{"formula": "scandium monogermanide (ScGe)", "sg": "Cmcm", "case": "c < a < b setting", "xc": "r²SCAN + Boltzmann transport with electron-phonon scattering", "remark": "this method missed its lab check", "phonon-limited resistivity at 295 K (along a) [μΩ cm]": 61.4, "phonon-limited resistivity at 295 K (along b) [μΩ cm]": 32.7, "phonon-limited resistivity at 295 K (along c) [μΩ cm]": 11.0, "phonon-limited resistivity at 295 K (from the conductivity's mean over directions) [μΩ cm]": 21.8, "electron mean free path at 295 K, as ρλ over the phonon-limited resistivity [nm]": 7.97}